Simulation summary

| Crystal | System | Functional | Remark | Harmonic vibrational frequency of the band's lowest mode [cm^-1] | Harmonic wave number of the uppermost mode in the band [cm^-1] |
|---|---|---|---|---|---|
| 4H-SiC(0001) surface with each topmost Si atom terminated by one OH group | band of the Si-O stretch of OH bonded to Si (the lower in wavenumber of 2 such; 6 modes per cell) at the reacting site before the step O-H* + Hf(NMe2)4 → O-Hf(NMe2)3* + HNMe2, in-plane cell area of 1.0 nm² | r2SCAN+rVV10 | an idealized termination | 845 | 866 |
| amorphous Si3N4 surface carrying 4.3 × 10¹⁴ NH2/cm² and 4.3 × 10¹⁴ NH/cm² | band of the rock of NH2 bonded to Si (4 modes per cell) at the reacting site after the step N-H* + SiMe3(NMe2) → N-SiMe3* + HNMe2, in-plane cell area of 1.2 nm² | r2SCAN+rVV10 | such values missed their lab check in r2SCAN+rVV10; one small patch, and a learned potential made the glass; the product may have lower forms | 882 | 943 |
| hydroxylated monoclinic HfO2(-111), with 2.3 terminal OH and 2.3 bridging OH per nm² | band of the C-H stretch of CH bonded to two C and Ru (5 modes per cell) at the reacting site after the step O-H* + RuCp2 → O-Ru(C5H5)* + CpH, 1.3 nm² cell | r2SCAN+rVV10 | such values missed their lab check in r2SCAN+rVV10; the product may have lower forms | 3192 | 3239 |
| α-cristobalite SiO2(101) with 4.9 single silanols per nm² | band of the antisymmetric C-H stretch of CH3 bonded to N (the higher in wavenumber of 2 such; 6 modes per cell) at the reacting site after the step Zr-O-H* + Hf(NMe2)4 → Zr-O-Hf(NMe2)3* + HNMe2 (earlier: ZrCl4 binds at O-H and loses Cl as HCl, then H2O replaces the grafted group's Cl with OH, releasing HCl (three times)), 1.6 nm² cell | r2SCAN+rVV10 | such values missed their lab check in r2SCAN+rVV10; the product may have lower forms | 3023 | 3095 |
| hydroxylated α-Al2O3(0001) surface with 15.3 bridging OH groups per nm² | band of the bend of OH bonded to two Al (the 2nd highest in wavenumber of 4 such; 2 modes per cell) at the reacting site after the step O-H* + Si(nPr)Cl3 → O-Si(nPr)Cl2* + HCl, in-plane cell area of 1.4 nm² | r2SCAN+rVV10 | such values missed their lab check in r2SCAN+rVV10; the product may have lower forms; less sure, as it couples to atoms that were held | 876 | 884 |
| amorphous InGaZnO4 with 6.9 OH per nm² | band of the skeletal bend at Al bonded to C and three O (the lower in wavenumber of 2 such; 2 modes per cell) at the reacting site before the step O-AlMe(OiPr)* + H2O → O-Al(OH)(OiPr)* + CH4 (earlier: AlMe2(OiPr) monomer binds at O-H and loses Me as CH4), 1.2 nm² cell | r2SCAN+rVV10 | such values missed their lab check in r2SCAN+rVV10; one small patch, and a learned potential made the glass | 430 | 445 |
| bare ruthenium (0001) substrate | band of the torsion of CH3 bonded to N (the lower in wavenumber of 2 such; 2 modes per cell) at the reacting site after the step Ta(NMe2)5 → Ta(NMe2)4* + NMe2*, in-plane cell area of 1.0 nm² | r2SCAN+rVV10 | such values missed their lab check in r2SCAN+rVV10; the product may have lower forms | 324 | 329 |